Calculations on an O atom (bonded to 1 H at 0.99 Å, 1 Ga at 1.88 Å and 1 In at 2.23 Å; bonded to the added H; 3.8 Å into the amorphous InGaZnO4 from the interface) at interstitial H (charge +1; 4.7 Å into the amorphous InGaZnO4 from the interface) in a stack of amorphous InGaZnO4 capped with amorphous Al2O3 with HSE06 ΔSCF (remark: atoms' shifts narrowly missed their lab check; one small model of the interface; includes a wider rearrangement of the stack; not converged with the cell's size) yield an EB − ⟨EB⟩ for O 1s (average taken inside the amorphous InGaZnO4 without the defect) of 1.89 eV.

Calculations on an unsupported (100) nanosheet comprising 4 cationic layers of orthorhombic Pbcn-HfO2 (indices defined for lattice constants 4.9, 5.7, 5.2 Å, nothing adsorbed) with r²SCAN+rVV10 (remark: not checked against measurements) yield a cation Bader charge averaged over cation layer 1 on both sides (layer 1 = outermost) of 2.54 e and a cation Bader charge averaged over cation layer 2 on both sides (layer 1 = outermost) of 2.66 e.

Calculations on the reaction of adsorbed H2O with adsorbed Cl to give adsorbed HCl and adsorbed OH on Al-terminated γ-TiAl(110) with harmonic transition-state theory on RPBE//rev-vdW-DF2 (remark: a lower minimum lies just before the saddle) yield a log10(kf/s⁻¹) at 200 °C, per site at unit coverages of 6.3, a log10(kf/s⁻¹) at 300 °C, per site at unit coverages of 7.2 and a log10(kf/s⁻¹) at 400 °C, per site at unit coverages of 7.8.

Calculations on the nearest metal to an H on metal at an O vacancy holding one H (charge +1) in amorphous indium gallium zinc oxide with an atomic ratio of In:Ga:Zn = 1:4:1 with LAK on r²SCAN geometries (remark: such values missed their lab check; a learned potential made the glass) yield an average absolute value of e²qQ/h (C_Q) for ⁷¹Ga at 5 such sites occupied by gallium of 22.6 MHz, a lower end of the range of unsigned ⁷¹Ga quadrupole couplings C_Q at 5 such gallium sites of 19.6 MHz, a largest magnitude of the ⁷¹Ga quadrupole coupling constant C_Q over 5 sites where the metal is Ga of 25.8 MHz and a SD (1σ) of absolute ⁷¹Ga C_Q values (5 Ga sites) of 2.9 MHz.

With r²SCAN+rVV10//rev-vdW-DF2, we obtain for the reaction Ru(acac)* + O* → Ru* + CH3C(O)2CHC(CH3)O* on Ru(10-11) (acac: acetylacetonate) (remark: this method puts whole depositions too far uphill; close to its periodic image, so may depend on the cell's size) a surface reaction energy ΔE, each adsorbate in its own cell of 0.75 eV.

Calculations on gaseous TaMeCl4 (name: tetrachloro(methyl)tantalum) with ωB97M-V//ωB97X-D3(BJ) yield a Cl 3p character of the orbital vacated on vertical ionization of 46 %, a C 2p character of the orbital vacated on vertical ionization of 35 %, a Ta 5d character of the orbital vacated on vertical ionization of 11 % and an RMS radius of the orbital vacated by vertical ionization of 2.1 angstrom.

Calculations on the band of the antisymmetric deformation of CH3 bonded to N (mixed with the umbrella of CH3 bonded to N; the lower in wavenumber of 2 such; 2 modes per cell) at the reacting site after the step SiMe3(NMe2) → SiMe3* + NMe2* on bare AlN(10-10) (A_cell = 0.9 nm²) with r²SCAN+rVV10 (remark: not checked against measurements; the product may have lower forms) yield an IIR per cell (E ⊥ surface) of 2.0 km/mol.

With PBE0-D3(BJ)//ωB97X-D3(BJ), we obtain for the gas-phase dissociative ionization e⁻ + CNMe → CH2NC⁺ + H + 2 e⁻ (parent molecule: methyl isocyanide) a minimum energy thermochemically required for the reaction at 0 K of 13.38 eV.

With ωB97M-V/SMD//B3LYP-D4 with no outer waters, we obtain for NbOCl(OH)4²⁻ (aq) (singlet state, distorted octahedral geometry) an intrinsic atomic orbital partial charge on niobium of 1.76 e, an IAO charge on the Cl ligand of -0.81 e, a mean q_IAO per OH ligand of -0.55 e, an IAO charge on the oxo ligand of -0.77 e and an IAO charge on the most positive H of 0.382 e.

With LAK on r²SCAN geometries, we obtain for an O atom (bonded to 2 Ga and 2 Zn at 1.89 to 2.15 Å) in amorphous indium gallium zinc oxide with an atomic ratio of In:Ga:Zn = 1:3:6 (undefected host, quenched structure no. 1) (remark: such values missed their lab check; a learned potential made the glass) a NQCC C_Q for ¹⁷O of -1.90 MHz.

With ωB97M-V on a saddle from the learned potential OrbMol-v2, we obtain for the reaction NbCl5(g) + Si2H6(g) → Nb(SiH3)Cl4(g) + SiH3Cl(g) (remark: not checked against measurements; DFT didn't confirm this saddle) a singlet TS electronic energy with respect to the isolated reactants of 116.8 kJ mol⁻¹.

Calculations on a defect pair of aluminum on the silicon site and a carbon monovacancy in 4H-silicon carbide (4H phase, S = 1/2 center at the Si h site and C k site, net charge -2 e, local symmetry close to Cs) with DD-PBE0 on HSE06 geometries yield a N↑ − N↓ summed over all Al atoms of 0.10 electrons, a N↑ − N↓ summed over all C atoms of 0.30 electrons and a N↑ − N↓ summed over all Si atoms of 0.60 electrons.

Calculations on tricarbonyl(2,3-dimethylbutadiene)ruthenium adsorbed on TiN(111), with a full layer of NH in the places of the next N (molecular adsorption, coverage 1.08 nm⁻²) with vdW-DF2 (remark: not checked against measurements; an idealized termination) yield a ΔE_ads (negative means binding) of -0.60 eV.

With DFT-r2SCAN, we obtain for carbon on the oxygen site in monoclinic zirconium dioxide (space group P21/c, no. 14) (charge -2, on the O site with 4 Zr at 2.15 to 2.27 Å, atom: C with 4 Zr at 2.12 to 2.17 Å and 3 O at 2.64 to 2.73 Å, part of the defect) a ground-state Bader charge of C of -1.78 e.

Calculations on the reaction O-H* + Zr(NMe2)4 → O-Zr(NMe2)3* + HNMe2 (Zr(NMe2)4 = tetrakis(dimethylamido)zirconium) at a full inhibitor layer of acetic acid (bound by AcOH + OH* → C2H3O2* + H2O; 3.4 per nm²), less one molecule per cell, on amorphous SiO2 with 4.1 OH per nm² (1.45 nm² cell, gas at 10 Pa) with transition-state theory on r²SCAN+rVV10 (remark: not checked against measurements; one patch of a glass that a learned potential made; the slab has a lower form; with estimated vibrations) yield a −kB d ln k_des/d(1/T) of the gaseous product at 250 °C of 0.80 eV, a base-10 logarithm of the Arrhenius A factor for release of the gaseous product from the surface, in s⁻¹, at 250 °C of 17.4 and a log10 k in s⁻¹ for the product desorption step at 250 °C of 9.6.

Calculations on a magnesium interstitial in c-silicon (ground-state structure at each charge state q) with DFT-HSE06 yield a relaxation volume in charge state +2 with the Fermi level at the valence band maximum of 13.8 Å³, a relaxation volume ΔV_rel of the +2 charge state, Fermi energy at the conduction band edge of 8.1 Å³, a formation energy shift per percent of tensile biaxial (001) strain, q = +2, at EF = EV of -106 meV/% and a rate of change of formation energy with axial tensile strain, stress applied along [110] only, charge +2, electron chemical potential at the valence band maximum of -50 meV/%.